Si on the Hf site in monoclinic hafnium dioxide (μ_tot(q = -1) = 1 μB, μ_tot(q = -2) = 0 μB) was studied in HSE06 hybrid DFT (remark: such values missed their lab check), where its Franck–Condon shift d_FC in charge state -1, from the geometry of charge state -2 equals 1.25 eV, its Huang–Rhys factor on the q = -1 potential energy surface, starting from the q = -2 structure equals 24, its energy of the effective phonon mode at charge -1, 1D configuration coordinate for the -1/-2 transition equals 47 meV, its Franck–Condon shift d_FC in charge state -2, from the geometry of charge state -1 equals 1.05 eV, its Huang–Rhys factor on the q = -2 potential energy surface, starting from the q = -1 structure equals 21 and its energy of the effective phonon mode at charge -2, 1D configuration coordinate for the -1/-2 transition equals 42 meV.